First-principles data

C$_{4}$H$_{9}$PO$_{4}$Se [Pc] by DSH => calculated direct gap E$_{g}$,dir 7.105 eV
SrEuPd$_{2}$As$_{2}$ [Imm2] by HISS => DOS near E$_{F}$ (about ±0.4 eV) 0.441 states/eV per atom, spin polarisation of the electronic states near the Fermi level 21.15 %, largest single-site spin moment (m$_{max}$) 6.892 Bohr magnetons
KMnVF$_{6}$ [P312], -1% (0001) biaxial strain by HLE16 => net magnetic moment μ 0.78 μ_B/atom
Sc$_{4}$In$_{3}$N$_{7}$ [I4/mmm], -0.5% (001) biaxial strain by r²SCAN => hole effective mass (harmonic mean over directions) 0.498 m_e, strain energy per atom 0.803 meV atom⁻¹, avg. in-plane stress (+ = tension) -1.896 GPa
SnAt2 [P63mc] by r2SCAN+rVV10 => a-axis lattice constant 4.537 Å, c lattice constant 14.48 Å, density ρ 6.930 g/cm^3, ⟨d$_{NN}$⟩ 3.266 Å
Fe7Ni2 [P-3m1] by GGA-PBEsol => modulus of rigidity (Hill average) 80.82 GPa, modulus of elasticity (Hill average) 213.1 GPa, elastic constant C$_{11}$ 345.1 GPa, elastic constant C$_{12}$ 144.0 GPa, elastic constant C$_{13}$ 104.0 GPa, elastic constant C$_{33}$ 363.4 GPa
MgIn$_{2}$O$_{4}$ [Cmce], in the unit cell of MgLa$_{2}$O$_{4}$ by r²SCAN => calculated energy band gap 0.66 eV
FePd$_{3}$Cu [Cmcm] by MACE-MPA-0 (machine-learned potential) => lowest Γ-point phonon frequency excluding acoustic modes (imaginary reported as negative) 92.15 cm⁻¹
ZrOs$_{2}$Sn [Fm$\bar{3}$m] by PET-OMat-S (machine-learned potential) => lowest Γ-point phonon frequency excluding acoustic modes (imaginary reported as negative) 158.2 cm⁻¹
NaCuBi$_{2}$O$_{2}$Se$_{2}$ [P$\bar{4}$m2] by LAK => volume per atom 19.4 Å3/atom
Ga7AlSe8 [P3m1] by r2SCAN+D3(BJ) => average electron effective mass 0.44 m_e
KNp$_{2}$S$_{6}$ [Immm] by SevenNet-l3i5 (machine-learned potential) => bulk elastic modulus 20 GPa
Nb$_{2}$WHfO$_{8}$ [Cmmm] by HSE (remark: doubtful) => calculated energy band gap 0.47 eV
Pd$_{3}$Ge$_{4}$ [C2/m] by MACE-MPA-0 (machine-learned potential) => modulus of rigidity (Hill average) 24.72 GPa, modulus of elasticity (Hill average) 68.81 GPa, Poisson's ratio from the Hill-averaged bulk and shear moduli 0.392, longitudinal wave velocity of the polycrystalline aggregate 4.110 km/s, shear sound speed (polycrystalline) 1.733 km/s, θ$_{D}$ from elastic constants 224.4 K
BaSnO3 [P4/mmm], on the lattice of BaTiO3 by WC => average electron effective mass 0.22 m_e; vs measured: BaSnO3 (Pm-3m): electron mass 0.4 m_e (film, 298 K, La-doped, epitaxial on (001) SrTiO3, from thermopower vs carrier density)
KAlTe$_{2}$ [Cccm] by r²SCAN => E$_{f}$ -0.91 eV per atom
CeCuO3 [R-3c] by SevenNet-l3i5 (machine-learned potential) (remark: without LO-TO splitting) => highest-frequency Γ mode without LO–TO splitting 502 cm⁻¹
BaCuCrF$_{6}$ [C2] by HSE => net magnetic moment μ 0.33 μ_B/atom
Zr2N2O [I4/mmm] by GLLB-SC (remark: doubtful) => hole effective mass (harmonic mean over directions) 0.879 m_e
CsBr$_{3}$ [R$\bar{3}$m] by GGA-PBEsol => volume per atom 56.7 Å3/atom
MnCo$_{4}$Al$_{5}$ [P4/mmm], uniaxially strained by +0.75% along [100] by GGA-PBEsol => calculated energy band gap 0.00 eV
Ag$_{5}$PO$_{4}$F$_{2}$ [Amm2] by SevenNet-l3i5+D3(BJ) (machine-learned potential) => E$_{f}$ -1.04 eV per atom
CoNi$_{2}$Se$_{4}$ [C2/m] by TM => DOS near E$_{F}$ (about ±0.2 eV) 0.609 states/eV per atom
Pb$_{7}$SnTe$_{8}$ [Fm$\bar{3}$m] by SOGGA => Poisson's ratio from the Hill-averaged bulk and shear moduli 0.248, longitudinal wave velocity of the polycrystalline aggregate 3.206 km/s, shear sound speed (polycrystalline) 1.857 km/s, θ$_{D}$ from elastic constants 192.1 K
Cs$_{2}$NaAgF$_{6}$ [Fm$\bar{3}$m] by GGA-PBEsol => density ρ 4.920 g/cm^3, ⟨d$_{NN}$⟩ 2.325 Å, a-axis lattice constant 8.834 Å, mean distance between the sodium site and the 6 closest atoms 2.320 Å
Cu$_{6}$Hf$_{2}$TaAs$_{6}$ [P$\bar{3}$1m] by GGA-PBEsol => DOS near E$_{F}$ (about ±0.4 eV) 0.352 states/eV per atom
Pd$_{8}$Tl [I4/mmm], in the unit cell of Pd$_{8}$Al by SCAN+rVV10 => DOS near E$_{F}$ (about ±0.2 eV) 1.070 states/eV per atom
Sn2PtSe6 [C2/m], -1% biaxial strain in the (001) plane by HSE => calculated energy band gap 1.08 eV
C$_{6}$H$_{2}$Ga$_{2}$Cl$_{2}$O$_{4}$ [P$\bar{1}$] by rVV10 => E$_{f}$ -0.72 eV per atom
ZnCdGe2P2As2 [C2], +4.5% shear strain between [010] and [100] by HSE => calculated direct gap E$_{g}$,dir 1.124 eV, hole effective mass (harmonic mean over directions) 0.182 m_e, strain energy per atom 7.848 meV atom⁻¹, shear stress σ$_{s}$ 2.470 GPa
Fe$_{2}$NiPdTe$_{8}$ [C2/m] by MACE-MPA-0 (machine-learned potential) => E$_{f}$ -0.21 eV per atom
scheelite-type CaWO$_{4}$, +2% (100) biaxial strain by GGA-PBEsol (remark: doubtful) => hole effective mass (harmonic mean over directions) 2.020 m_e